Compound & Symmetry & System & Functional & Remark & Result \\
\hline
ordered MgSe$_{0.5}$S$_{0.5}$ & R3m, no. 160 & - & HSE06 & - & computed least direct gap 3.73 eV \\
NdMg4Ga2 & P42/mnm & (201) surface & r2SCAN & - & work function 3.64 eV \\
CaHfO3 & R3c & - & r2SCAN & - & net moment 0.00 μB/atom \\
2H-YCuO$_2$ & P6$_3$/mmc, no. 194 & - & r2SCAN & - & lattice thermal conductivity in its best direction at 300 K by the Boltzmann equation in r2SCAN 27.86 W/(m K) \\
SmPd2Ge & Pnma & - & r2SCAN, for the best-conducting or the mean polarisation & above a zero of ε1 at 0.41 eV that is too damped to count & energy of the lowest plasmon for the best-conducting or the mean polarisation 13.12 eV \\
TlSbO4 & P21/c & - & DD-r2SCANH with spin-orbit coupling & - & computed band gap 1.96 eV \\
(013) SrPd$_2$Sn$_2$ surface & P2$_1$/m, no. 11 & - & r2SCAN & - & work function 3.88 eV \\
Pd$_2$Ag$_2$Zn & I4/mmm, no. 139 & - & r2SCAN & - & density 10.63 g/cm³; energy above competing phases -6 meV/atom; cohesive energy 3.40 eV/atom; states at Fermi level 0.24 per eV per atom \\
ScTiO & Imma & - & r2SCAN & - & computed band gap 0.00 eV \\
(100) Sb$_2$TeSe$_2$ surface & C2/m, no. 12 & - & r2SCAN+rVV10 & - & surface energy 0.21 J/m2 \\
Sc$_2$Au$_3$Ga$_5$ & Cmc2$_1$, no. 36 & - & r2SCAN & - & net moment 0.00 μB/atom \\
K$_2$CuTaSe$_4$ & Fddd, no. 70 & - & r2SCAN & - & electronic permittivity 4.73 \\
TaGe & Pnma & - & r2SCAN & - & energy of formation -0.07 eV/atom \\
MgAs2 & I4122 & - & r2SCAN & - & electronic permittivity by r2SCAN 9.33 \\
Li$_2$CN$_2$ & I4/mmm, no. 139 & - & Boltzmann equation in r2SCAN & - & share of the lattice thermal conductivity that is tunnelling between modes at 300 K by the Boltzmann equation in r2SCAN 2.00 %; ratio of the best direction's lattice thermal conductivity to the worst's at 300 K by the Boltzmann equation in r2SCAN 1.14; lattice thermal conductivity in its worst direction at 300 K by the Boltzmann equation in r2SCAN 14.07 W/(m K); mean width of the phonons, as a share of their frequency, at 300 K by the Boltzmann equation in r2SCAN 1.70 %; mean lattice thermal conductivity in r2SCAN at 300 K 15.36 W/(m K) \\
(11$\bar{3}$) LaAu$_2$Al$_3$ surface & C2/m, no. 12 & - & r2SCAN & - & work function 3.95 eV \\